When ZrVSi₂O₇ (space group C2, no. 5) is calculated with PBEsol, the a is 6.472 Å, the cell parameter along the b axis is 8.417 Å and the c-axis lattice parameter is 4.774 Å.

We ran PBEsol on PrAgSb₂ (space group P4/nmm, no. 129) and found that its cell volume per atom is 24.3 Å³/atom.

When the (001) surface plane of scheelite LuNbO₄ (space group I4₁/a, no. 88) (10.7 Å film) is calculated with HSE06, the VBM depth below vacuum is 8.42 eV.

When Co_Cu (site 2 of 3) in Ag₃Cu₃P₂S₈ (space group P1, no. 1) (1 in 6) is calculated with r2SCAN, the total spin moment per cell is 2 μ_B and the largest on-site spin moment is 1.809 μ_B.

We ran r2SCAN+rVV10 on Pb_Sr in BaSrMnO₄ (space group I4mm, no. 107) (1 in 4) (remark: doubtful: it includes the strain energy of another functional's geometry) and found that its energy of substitution is 4.19 eV.

We ran r2SCAN on Ru₅CoAl₆ (space group Cmmm, no. 65) and found that its cell volume per atom is 13.0 Å³/atom.

When FeGa₃ (space group P4₂/mnm, no. 136) is calculated with PBEsol+DMFT, the maximum long-time d-shell magnetic moment in the paramagnetic phase is 0.056 μ_B and the maximum short-time (τ = 0) d-shell moment is 1.639 μ_B.

We ran r2SCAN on Zr_Fe× in Zr₂FeAl₃ (space group R3̄m, no. 166) (24-atom cell, from the pure elements) and found that its formation energy E_f is 0.97 eV.